* W2Mo2Se7S [P1]: r2SCAN+rVV10 energy of mixing from WMoSe4 and WMoS4 in the Cm structure 0.088 meV/atom